Simulation summary

LiTlZn2S4 (space group I-4, No. 82) was studied in HSE06, where its calculated min. direct gap equals 2.19 eV.
Within r2SCAN+D4, Sc2CBr2 (space group R-3m, No. 166) is found to have a calculated min. direct gap of 1.45 eV.